Calculated properties

Formula	Symmetry	Case	Theory	Remark	Result
Nb3N2	R-3c	(10-11) surface, 4.3 Å film	r2SCAN	-	DOS within ~0.2 eV of E_F 0.344 states/eV per atom
Li2 N2 U1	P-3m1, No. 164	-	mBEEF	-	DOS within ~0.2 eV of E_F 0.699 states/eV per atom; degree of spin polarisation around E_F 99.82 %; highest spin moment of any atom 1.980 μ_B
Cr1 Mo1 W1	P4/nmm, No. 129	(100) surface, film 6.1 angstroms in thickness	PBEsol	-	DOS within ~0.2 eV of E_F 1.236 states/eV per atom
Ba2IrPdIn4	Amm2	(010) surface, 6.8 Å film	LDA	-	DOS within ~0.2 eV of E_F 0.465 states/eV per atom
L21 MnPd2Sn	-	(110) surface, film 8.9 angstroms in thickness	PBEsol	-	DOS within ~0.2 eV of E_F 0.521 states/eV per atom; highest spin moment of any atom 4.182 μ_B
TiVZn4	P4/mmm	(110) surface, 3.8 Å film	HSE06	doubtful	DOS within ~0.2 eV of E_F 0.395 states/eV per atom
Pd4 Sc1 Sn2 Y1	R-3m, No. 166	(11-20) surface, film 6.9 angstroms in thickness	HSE06	-	DOS within ~0.2 eV of E_F 0.347 states/eV per atom
Al1 Ca1 Cu2	R3m, No. 160	-	r2SCAN	-	DOS within ~0.2 eV of E_F 0.445 states/eV per atom; average band velocity magnitude at E_F 6.430 10⁵ m/s
Ca1 N6 Zr5	C2/m, No. 12	(010) surface, film 4.9 angstroms in thickness	r2SCAN+SOC	doubtful	DOS within ~0.2 eV of E_F 0.349 states/eV per atom
Ag1 Pd1 Zr1	I4mm, No. 107	(110) surface, film 9.8 angstroms in thickness	PBEsol	-	DOS within ~0.2 eV of E_F 0.613 states/eV per atom
Ca1 Cu1 P2	-	(100) thin film, about 10 Å thick, orientation given in the ordered crystal's axes, with yttrium in place of the outermost calcium	r2SCAN	doubtful	DOS within ~0.2 eV of E_F 0.298 states/eV per atom
Ag3 Y4 Zn1	P4/mmm, No. 123	(110) surface, film 5.0 angstroms in thickness	HISS	doubtful	DOS within ~0.2 eV of E_F 0.827 states/eV per atom
Fe2 Mn1 Pt1	I4/mmm, No. 139	-	PBEsol	not the ground state	DOS within ~0.2 eV of E_F 0.919 states/eV per atom; average band velocity magnitude at E_F 3.138 10⁵ m/s; degree of spin polarisation around E_F 0.15 %; C11 214.7 GPa; C12 225.3 GPa; C13 117.8 GPa
Bi2 Pd4 Sr1	-	(001) thin film, around 11 Å in thickness, indices relative to the ordered structure's axes	HSE06	-	DOS within ~0.2 eV of E_F 0.430 states/eV per atom
TiRhGe	P63/mmc	(10-10) surface, 11.2 Å film	HSE06	-	DOS within ~0.2 eV of E_F 0.492 states/eV per atom
Au1 Sb2 Sn4	C2/m, No. 12	(100) surface, film 11.9 angstroms in thickness	PBEsol	doubtful	DOS within ~0.2 eV of E_F 0.465 states/eV per atom